Calculations on As2Pd2Sr [Fmmm, no. 69] with r²SCAN yield a density of states within about 0.4 eV of the Fermi energy of 0.411 states/eV per atom, a polycrystalline shear modulus in the Voigt-Reuss-Hill approximation of 37.36 GPa, a VRH-averaged elastic modulus E of 98.40 GPa, a Hill-averaged Poisson ratio of 0.317, a polycrystalline longitudinal elastic wave velocity v_l of 4.308 km/s and a transverse elastic wave velocity in the polycrystal of 2.231 km/s.
With HSE06, we obtain for LiNaO4Te [I-4, no. 82] a volume per atom of 16.5 Å3/atom.